First-principles data

* Li4Na3AgS4 (P-43m): GGA-PBE incompressibility 37 GPa
* Fe2CoNi (P4/mmm): MACE-MPA-0 (machine-learned potential) incompressibility 181 GPa
* LiZnP (F-43m): PET-OMAD-S (machine-learned potential) incompressibility 68 GPa
* Cd2SeS (P-4m2): Stillinger-Weber (force field) incompressibility 57 GPa